Simulation summary

r2SCAN gives SrZn11Ga (C2/m) an electrons per atom (filled shells, Zn 3d) of 10, a band centre from the Fermi level (filled shells, Zn 3d) of -7.76 eV, an electrons per atom (filled shells, Ga 4s) of 1.6, a band centre from the Fermi level (filled shells, Ga 4s) of -6.97 eV, an electrons per atom (filled shells, Ga 4p) of 3.6 and a band centre from the Fermi level (filled shells, Ga 4p) of -3.77 eV. r2SCAN+U predicts that AgCuPtO4 (silver copper platinum oxide) (#74) has an electrons per atom (filled shells, O 2p) of 4.9 and a band centre from the Fermi level (filled shells, O 2p) of -4.01 eV.